DFT results

Cs2ThI2Br4 (I4/mmm) / DFT (r2SCAN) / cell volume per atom 43.8 Å³/atom